First-principles data

Within HSE06-D3//r2SCAN+rVV10, RuO4 adsorbed on bare Ge(100), with buckled dimers (p(2×2)) (coverage 0.78 per nm², intact) (remark: the same calculation in r2SCAN+rVV10 missed its lab check) is found to have an energy of adsorption, negative when adsorption is favorable of -4.29 eV.
Within RPBE-D3//r2SCAN+rVV10, O2 adsorbed on hydroxylated monoclinic HfO2(001), with 7.6 bridging OH per nm² (coverage 0.95 per nm², intact) (remark: not checked against measurements) is found to have an energy of adsorption, negative when adsorption is favorable of -0.10 eV.
BuPO3H2 adsorbed on Si(100)-(2×1), with one Cl on each dimer atom (coverage 0.42 per nm², intact) was studied in rev-vdW-DF2//r2SCAN+rVV10 (remark: not checked against measurements; at best metastable, as a reacted form is lower in r2SCAN+rVV10; a bond of the surface opens), where its energy of adsorption, negative when adsorption is favorable equals -0.74 eV.
Within RPA+rSE@PBEsol//r2SCAN+rVV10, H<sub>2</sub>O on pristine cubic (bixbyite) In<sub>2</sub>O<sub>3</sub>(111) (coverage 0.56 × 10¹⁴ cm⁻², molecular state) is found to have an energy of adsorption, negative when adsorption is favorable of -0.88 eV.
Within rev-vdW-DF2//r2SCAN+rVV10, NH3 adsorbed on graphite(0001) (coverage 0.77 × 10¹⁴ cm⁻², molecular state) is found to have an energy of adsorption, negative when adsorption is favorable of -0.13 eV.
SiF<sub>2</sub>I<sub>2</sub> on Si-terminated tetragonal WSi<sub>2</sub>(112) was studied in optB88-vdW//rev-vdW-DF2 (remark: the same calculation in rev-vdW-DF2 missed its lab check), where its E<sub>ad</sub> (negative = bound) equals -0.66 eV and its ΔE<sub>form</sub> (ref. HF(g), SiH<sub>4</sub>(g), HI(g), H<sub>2</sub>(g)) equals -4.56 eV.
TiCl<sub>4</sub> adsorbed on the W(110)(2×1)-O surface with O in threefold hollows at 1/2 ML (coverage 0.88 × 10¹⁴ cm⁻², molecular state) was studied in r2SCAN+rVV10 (remark: not checked against measurements; partly dissociated, with a bond stretched by over 18%; at best metastable, as a reacted form is lower in r2SCAN+rVV10), where its energy of adsorption, negative when adsorption is favorable equals -1.64 eV.
HBr adsorbed on Co(0001) precovered with 1 ML H in fcc hollows (coverage 1.19 × 10¹⁴ cm⁻², molecular state) was studied in r2SCAN+rVV10 (remark: not checked against measurements), where its energy of adsorption, negative when adsorption is favorable equals -0.19 eV.
Within optB88-vdW//rev-vdW-DF2, O<sub>3</sub>/Ru(0001) with 1.9 acac nm⁻² preadsorbed (1.59 nm² cell, acac: acetylacetonate) (remark: the same calculation in rev-vdW-DF2 missed its lab check on clean surfaces; includes a transfer of charge that depends on the cell, and is probably overstated; an adsorbed state may be short-lived; only a state on top of the layer, and a chemisorbed one may have been missed; it may split as it lands) is found to have an E<sub>ad</sub> (negative = bound) of -0.72 eV.
Within optB88-vdW//rev-vdW-DF2, SiH3OC(CH3)(CHC(CH3)(O)) adsorbed on Ni/Si-terminated NiSi(111) (remark: the same calculation in rev-vdW-DF2 missed its lab check; a lower, chelated state may have been missed) is found to have an E<sub>ad</sub> (negative = bound) of -2.25 eV and a ΔE<sub>form</sub> (ref. CH<sub>4</sub>(g), H<sub>2</sub>O(g), SiH<sub>4</sub>(g), H<sub>2</sub>(g)) of 2.75 eV.
H<sub>2</sub>S on H-terminated Si<sub>0.5</sub>Ge<sub>0.5</sub>(100)-(2×1), with one H per dimer atom (coverage 0.82 × 10¹⁴ cm⁻², molecular state) was studied in ωB97M-V//r2SCAN+rVV10 (remark: not checked against measurements; one random arrangement of the alloy), where its energy of adsorption, negative when adsorption is favorable equals -0.27 eV.
Within RPBE-D3//r2SCAN+rVV10, MoCl<sub>5</sub> on pristine cubic (bixbyite) Y<sub>2</sub>O<sub>3</sub>(111) (coverage 0.52 × 10¹⁴ cm⁻², molecular state) (remark: not checked against measurements; at best metastable, as a reacted form is lower in r2SCAN+rVV10) is found to have an energy of adsorption, negative when adsorption is favorable of -3.82 eV.